First-principles data

compound  system  functional  remark  electron Schottky barrier height with polarization pointing away from the interface [eV]  n-type SBH (polarization into the interface) [eV]  hole injection barrier at the electrode from which the polarization points away [eV]  hole Schottky barrier height with polarization pointing toward the interface [eV]
(001)-oriented polar orthorhombic Hf0.5Zr0.5O2 film (space group Pca2_1) between two short-circuited RuAl(110) electrodes  8 cation planes thick, ordered alloy, CsCl-type RuAl strained to fit the film, abrupt single-domain model, polarization counted from cubic fluorite, with 1/2 O added for each outermost cation at its top interface, polarized away from the top interface  PBEsol on r2SCAN+rVV10 geometries  the same calculation in HSE06 missed its lab check  1.40  1.45  2.65  2.60